DFT results

According to HSE06 on r2SCAN geometries, an In atom (bonded to 5 O; 3.97 Å from the defect) at interstitial H (charge -1; as H on metal; nearest metals Zn at 1.6 Å, In at 2.1 Å, Ga at 2.3 Å, Ga at 2.9 Å and Ga at 3.0 Å) in amorphous InGaZnO4 (cooled at 270 K/ps) (remark: such values missed their lab check, which had only other elements; a learned potential made the glass; usually not the lowest form at this charge) has a C_Q (e²qQ/h) of ¹¹⁵In of 362 MHz.